Computed values

1. otherwise hydrogen-covered silicon (110) surface, reaction Cl* + H* → HCl(g) (recombinative desorption) at two top atoms that surface each other across a trough (Si-Cl and Si-H), 1.25 nm² cell: transition-state theory on r²SCAN+rVV10 (remark: this method missed its lab check on barriers; the products lie above the transition state) log10(k/s⁻¹) at 400 °C -7.5, log10(k/s⁻¹) at 600 °C -2.5, log10(k/s⁻¹) at 800 °C 0.6, log10(k/s⁻¹) at 1000 °C 2.8
2. a-SiO2 surface, OH coverage 4.1 nm⁻², reaction OH* + CF3COOH → O2CCF3* + H2O (surface group's replacement), 1.45 nm² cell: transition-state theory on HSE06-D3(BJ)//r²SCAN+rVV10 (remark: not checked against measurements; one patch of a glass that a learned potential made) log10(k/s⁻¹) from the adsorbed state at 300 °C 1.5, log10(k/s⁻¹) from the adsorbed state at 400 °C 2.9
3. clean Si0.5Ge0.5(001)-(2×1) strained to Si (−2.0%), reaction GeH4(g) → GeH3* + H* (dissociative adsorption) at the two atoms of one dimer (bare Ge and bare Ge), 2.36 nm² cell: transition-state theory on HSE06-D3(BJ)//r²SCAN+rVV10 (remark: r2SCAN+rVV10 missed its lab check on barriers; one random arrangement of the alloy) log10(k/s⁻¹) from the adsorbed state at 800 °C 9.0, log10(k/s⁻¹) from the adsorbed state at 1000 °C 9.5